First-principles data

1. BiSbSe3, ultrathin sheet: PBEsol hole mass (harmonic mean over directions) 0.907 m_e